Computed values

Task: estimate the HSE06 hybrid DFT result for Sr2LuIn3O8 (R-3m).
Answer: mass density 6.368 g/cc, ⟨d_NN⟩ 2.232 angstrom, a-axis lattice constant 6.711 angstrom, lattice parameter c 16.50 angstrom and average of the 6 shortest interatomic distances from the Lu site 2.243 angstrom

Q: What does DFT (PBEsol) give for FeNi4Pd4PtV2 (P1, triclinic)?
A: The cell volume per atom is 12.7 Å³ per atom.

Q: What does GFN1-xTB (tight binding) give for ordered Sn0.6Ge0.4 (Imm2, orthorhombic) (under uniaxial strain of -1% in the [001] direction)?
A: The strain energy per atom is 0.374 meV/atom and the longitudinal stress in uniaxial tension (+) or compression (−) is -0.378 GPa.

Task: estimate the optB88-vdW result for C8H12O4 (P-1, triclinic) (at a pressure of 2 GPa) (remark: doubtful).
Answer: hole conductivity effective mass (directional harmonic mean) 2.295 m₀

Task: estimate the DFT (PBEsol) result for Hf2NiSbTi4 (Pm, monoclinic) (biaxial ε_∥ = +0.8%, (100) plane).
Answer: cell volume per atom 17.3 Å³ per atom

Task: estimate the r2SCAN meta-GGA result for CaNi2Sb2 (I4/mmm, tetragonal).
Answer: cell volume per atom 20.2 Å³ per atom

Task: estimate the DFT (PBEsol) result for Ca3Ir2Sr2 (C2/m, monoclinic) (remark: without LO-TO splitting).
Answer: ω_max(Γ) 228 cm⁻¹

Q: What does BEEF-vdW give for CoSnO3 (R-3)?
A: The cell volume per atom is 11.9 Å³ per atom.